Simulation summary

Crystal  Symmetry  Case  Functional  Remark  Result  measured
V3Mn6ZnCd2  Cmmm  -  SevenNet-0 (machine-learned potential)  doubtful: it relaxed to a cell whose proportions differ from the given one's by over 8%  highest zone-center phonon frequency of the computed cell 253.6 1/cm; alloy formation enthalpy from the P4/mmm parent compounds VMn2Zn and VMn2Cd 19.25 meV per atom  -
monoclinic Ac4N2Te3  C2/m  -  r²SCAN  -  hole eff. mass (directional harmonic avg.) 1.244 m_e; GH 20.64 GPa; VRH Young's modulus 52.90 GPa; Voigt-Reuss-Hill Poisson ratio ν_VRH 0.281; polycrystalline P-wave velocity 3.003 km/s  -
cubic Ba2P  Fm-3m  -  r2SCAN-L  -  formation enthalpy -0.96 eV per atom  -
wurtzite boron phosphide  P6_3mc  uniaxial strain ε = -3.6% along [0001]  r²SCAN  -  lowest zone-center optical phonon frequency (negative if imaginary) 211.9 1/cm; orientationally averaged electronic relative permittivity εr,∞ 8.664; long-wavelength index of refraction (isotropic average) 2.943; birefringence (ne − no) 0.025  unstrained BP (zincblende, F-43m): electronic permittivity = 8.6, refractive index = 3.1 (visible range)